DFT results

LDA on r2SCAN+rVV10 geometries gives an unsupported (101) thin film of polar orthorhombic HfO2 (space group Pmn21) with a thickness of 6 metal-atom layers (Miller indices based on a 3.4 × 5.1 × 3.8 Å unit cell, F⁻ adsorption on the positive face and F-for-O substitution on the negative face, 1 of each per 26 Å² surface cell) (remark: not checked against measurements) a bulk energy of the parent phase with respect to monoclinic P21/c bulk of 101.0 meV per cation.

PBEsol on r2SCAN+rVV10 geometries gives a free-standing ZrO2 slab (parent phase: polar orthorhombic Pca21, orientation: (111), cation layers: 5) (P ∥ c, 1 HCl(ads) per face, 46 Å² cell) (remark: not checked against measurements) a bulk energy of the parent phase with respect to monoclinic P21/c bulk of 52.3 meV per cation.

PBEsol on r2SCAN+rVV10 geometries predicts that a substrate-free Hf0.5Zr0.5O2 film 3 cation layers thick, cut parallel to the (101) plane of the tetragonal P42/nmc crystal (indexed on a 3.6 × 3.6 × 5.2 Å cell, Hf and Zr in alternate planes, in-plane lattice relaxed, with areas as cut, bare) (remark: not checked against measurements) has a bulk energy of the parent phase with respect to monoclinic P21/c bulk of 106.6 meV per cation.